Ag2 Cu1 F8 La1 [P-1] / r2SCAN+U / site-resolved magnetic moment (Ag) -0.32 Bohr magnetons / site-resolved magnetic moment (Cu) 0.77 Bohr magnetons
Ba4 Ir3 Mg1 O12 [R-3m] / r²SCAN / resistivity × MFP, worst axis 72.7 ×10⁻¹⁶ Ω m²
F12 Mg1 Tl2 V3 [C2/m] / HSE / largest sphere-integrated V moment magnitude 1.90 Bohr magnetons
Cl2 O2 Sr2 Zn1 [I4/mmm] / r²SCAN / chlorine electric field gradient (V_zz) 1.11 ×10²¹ V/m² / asymmetry parameter of the electric field gradient at Cl 0.00 / unsigned quadrupole coupling constant (QCC) of Cl 2.20 MHz / highest pure quadrupole resonance frequency of chlorine 1.10 MHz
La5 Mn1 O16 Os3 [P-1] / r2SCAN+U / volume 13.0 A^3/atom
Al1 C2 Hf4 Sb1 [P-6m2] / r²SCAN / resistivity × MFP, worst axis 75.5 ×10⁻¹⁶ Ω m²
K3 Np1 O6 Rb2 [C2/m] / r²SCAN / nearest-neighbour bond length d(Np–O) 2.02 angstrom / nearest-neighbour bond length d(K–O) 2.65 angstrom / nearest-neighbour bond length d(Rb–O) 2.82 angstrom
K1 Mn1 Np1 Te3 [P2₁/m] / r2SCAN+rVV10 / nearest-neighbour bond length d(Mn–Te) 2.68 angstrom / nearest-neighbour bond length d(Np–Te) 3.12 angstrom / nearest-neighbour bond length d(K–Te) 3.50 angstrom
Co2 Ga5 Hf1 [I4/mmm] / r²SCAN / density of states at the Fermi level 0.35 per eV per atom
Se8 V1 Zr4 [C2/m] / r²SCAN / nearest-neighbour bond length d(V–Se) 2.62 angstrom / nearest-neighbour bond length d(Zr–Se) 2.67 angstrom
Al2 Pd3 Pt4 [C2/m] / r²SCAN / C46 4.3 GPa
C₆H₁₈N₁₆O₆ [P-1] / r2SCAN+rVV10 / formation enthalpy -0.25 eV atom⁻¹